crystal, space group, theory, calculated band gap [eV]
KYZr2O6, P4/mmm, WC, 2.60